Hg$_2$Cs$_3$Br$_7$ (Cmmm)
functional: r²SCAN+rVV10
ΔE(VB1–VB2): 0.04 eV